Calculated properties

Within r2SCAN+rVV10, C10H11Cl5N2Re (P21/m) is found to have a b-axis hole effective mass of 6.1 m_e.
Within GW (G0W0 from r2SCAN), InTaO₄ (C2/m) is found to have a calculated Eg^dir of 6.14 eV, a quasiparticle residue at the top of the valence band of 0.76, a CBM quasiparticle weight Z of 0.83, a bandgap calculated with spin–orbit coupling (SOC) of 5.56 eV and a calculated SOC-corrected minimum direct gap of 6.13 eV.
Sc10Sn3Bi3 (P-62m) was studied in r2SCAN, where its bulk modulus equals 73 GPa.
Within r2SCAN+rVV10, KCrP2Se4S3 (C2) is found to have a valence-band separation Ev1 − Ev2 within the VBM spin channel of 0.00 eV.
Within r2SCAN, Y₂ScGa₉ (P4/mmm) is found to have an imaginary part of the interband dielectric function at 3 eV of 14 and an imaginary part of the interband dielectric function at 5 eV of 7.6.
Within r2SCAN+rVV10, Li₂PbPaCl₈ (P1̄) is found to have an avg. Bader vol. (Li) of 3.7 Å^3, an avg. Bader vol. (Pb) of 24.5 Å^3, an avg. Bader vol. (Pa) of 19.6 Å^3 and an avg. Bader vol. (Cl) of 34.4 Å^3.
TlPuGeS₃ (P2₁/m) was studied in r2SCAN+rVV10, where its hull distance equals 88 meV/atom, its cohesive energy equals 4.28 eV atom⁻¹, its mass density equals 6.54 g/cm³ and its formation enthalpy with spin-orbit coupling equals -1.020 eV atom⁻¹.
Tl₂CuI₂F₂ (P1̄) was studied in r2SCAN+U+rVV10, where its magnitude of the spin contribution to the copper magnetic moment in the presence of SOC equals 0.60 μB.
Within r2SCAN, Co5Pt (Cmmm) is found to have a density of states at the Fermi level with spin-orbit coupling of 0.68 per eV per atom and an atomisation energy per atom including spin-orbit effects of 4.75 eV atom⁻¹.
Within HSE06, Ca₅MgSe₆ (C2/m) is found to have a calculated bandgap of 3.1 eV.
Within r2SCAN, Ir5In2B4 (Cm) is found to have an imaginary part of the interband dielectric function at 3 eV of 17 and an imaginary part of the interband dielectric function at 5 eV of 12.
Y2NiSi3 (P6/mmm) was studied in r2SCAN, where its bulk modulus equals 111 GPa.
ordered TiFe₂Ge₀.₂₅Si₀.₇₅ (R3̄m) was studied in r2SCAN, where its bulk modulus equals 246 GPa.
Within r2SCAN, NbCoRuAl (F-43m) is found to have an imaginary part of the interband dielectric function at 3 eV of 29 and an imaginary part of the interband dielectric function at 5 eV of 11.
EuMgAg₅ (I4̄m2) was studied in r2SCAN, where its magnetic moment per atom equals 1.0 μ_B/atom.
Within r2SCAN, Ba₂MgPd₄Ge₃ (P4̄m2) is found to have a bulk modulus of 75 GPa.
Ti₈C₂N₃ (C2/m) was studied in r2SCAN, where its elastic stiffness C11 equals 386 GPa, its elastic stiffness C12 equals 99.9 GPa, its elastic stiffness C13 equals 107 GPa, its elastic stiffness C22 equals 384 GPa, its elastic stiffness C23 equals 102 GPa and its elastic stiffness C33 equals 341 GPa.
BaMgPt (Pnma) was studied in r2SCAN, where its density of states at the Fermi level with spin-orbit coupling equals 0.35 per eV per atom.
Within r2SCAN, Sr₂NiIr₃Ga₄ (P4̄m2) is found to have a Drude plasma energy ħΩ_p of 3.58 eV, an rms band velocity at the Fermi level of 4.89 ×10⁵ m/s, a λ × ρ0 of 19.5 ×10⁻¹⁶ Ω m², a ħω_p,min of 3.10 eV, an ωp,max of 3.79 eV and a ρλ along the most favorable axis of 17.1 ×10⁻¹⁶ Ω m².
Within r2SCAN, CuAmOSe (P4/nmm) is found to have a formation energy per atom of -1.9 eV atom⁻¹.
Within r2SCAN, Ag₂Au₉Ge (P4/mmm) is found to have an EFG tensor eigenvalue Vzz for Ag of 0.40 ×10²¹ V/m², a η of the EFG at Ag of 0.00, an EFG tensor eigenvalue Vzz for Ge of 1.72 ×10²¹ V/m², a η of the EFG at Ge of 0.00, a size of the Ge NMR quadrupolar coupling CQ of 8.13 MHz and a max. NQR freq. (Ge) of 1.35 MHz.
Cs₂Ce₃Br₈ (P1̄) was studied in r2SCAN+U, where its 5p orbital population per Cs atom (occupied states) equals 6.0, its normalized first moment of the occupied Cs 5p projected density of states about the VBM equals -10.40 eV, its 5d orbital population per Ce atom (occupied states) equals 1.8, its 4f orbital population per Ce atom (occupied states) equals 1.3, its normalized first moment of the occupied Ce 4f projected density of states about the VBM equals -1.32 eV and its 4p orbital population per Br atom (occupied states) equals 5.5.
Mg₂AgAu₄Sn (R3̄m) was studied in r2SCAN, where its unscreened free-carrier plasma energy ħω_p equals 7.05 eV, its minimum Drude plasma frequency over polarization directions equals 6.89 eV, its plasmonic FOM (−Re ε/Im ε) at 633 nm equals 0.92, its solar-weighted absorptance of an optically thick sample equals 22 %, its visible light transmittance of a 10 nm film equals 18 % and its width of the hyperbolic region equals 0.00 eV.
Within r2SCAN, Zr3NiAl2C (Fd-3m) is found to have a Drude plasma energy ħΩ_p of 1.31 eV, an rms band velocity at the Fermi level of 1.52 ×10⁵ m/s and a λ × ρ0 of 49.5 ×10⁻¹⁶ Ω m².